DFT (r2SCAN) run on Sb substituting for Si in plane 5 (site 4, 4 Si neighbors) at the a-Ti0.50Si0.50/Si interface, sample 14 finished: change in volume relative to the undoped structure = 7.57 Å3, energy change remaining after removal of the dopant = 0.00015 eV, unrecovered volume change after removing the dopant (magnitude) = 0.22 Å3
DFT (r2SCAN) run on B substituting for Si in plane 3 (site 1, 4 Si neighbors) at the a-Ti0.50Si0.50/Si interface, sample 26 finished: change in volume relative to the undoped structure = -11.6 Å3, energy change remaining after removal of the dopant = 0.0014 eV, unrecovered volume change after removing the dopant (magnitude) = 0.36 Å3
DFT (r2SCAN) run on boron incorporated interstitially in an amorphous Ti0.50(Si,Ge)0.50 film contacting Si0.5Ge0.5 (site 3 of sample 4, with 1 titanium, 2 germanium and 1 silicon neighbors) finished: change in volume relative to the undoped structure = 10.1 Å3, energy change remaining after removal of the dopant = 0.00081 eV, unrecovered volume change after removing the dopant (magnitude) = 0.097 Å3
DFT (r2SCAN) run on substitutional S on Si site 1 of plane 4, with 4 Si nearest neighbors, in wide sample 9 of an amorphous Ti0.50Si0.50 contact to Si finished: change in volume relative to the undoped structure = -0.939 Å3, energy change remaining after removal of the dopant = 2e-05 eV, unrecovered volume change after removing the dopant (magnitude) = 0.038 Å3
DFT (r2SCAN) run on C in place of Ge in the film of an a-Ti0.50(Si,Ge)0.50-on-Si0.5Ge0.5 contact (site 17 of wide sample 3, coordination 5 Ti + 1 Ge + 3 Si) finished: change in volume relative to the undoped structure = -12.7 Å3, energy change remaining after removal of the dopant = -0.00029 eV, unrecovered volume change after removing the dopant (magnitude) = 0.19 Å3
DFT (r2SCAN) run on As dopant occupying the Ge position surrounded by 8 Ti and 1 Si within amorphous Ti0.62(Si,Ge)0.38 in contact with Si0.5Ge0.5 (site 7 of sample 1) finished: change in volume relative to the undoped structure = -0.729 Å3, energy change remaining after removal of the dopant = 0.00060 eV, unrecovered volume change after removing the dopant (magnitude) = 0.051 Å3
DFT (r2SCAN) run on Ga for Si in plane 4 (site 1, with 4 Si as neighbours) at a contact of amorphous Ti0.50Si0.50 on Si, sample 3 finished: change in volume relative to the undoped structure = 0.468 Å3, energy change remaining after removal of the dopant = 0.0012 eV, unrecovered volume change after removing the dopant (magnitude) = 0.0099 Å3
DFT (r2SCAN) run on As for Si in plane 3 (site 1, with 4 Si as neighbours) at a contact of amorphous Ti0.33Si0.67 on Si, sample 4 finished: change in volume relative to the undoped structure = -0.174 Å3, energy change remaining after removal of the dopant = -0.00010 eV, unrecovered volume change after removing the dopant (magnitude) = 0.15 Å3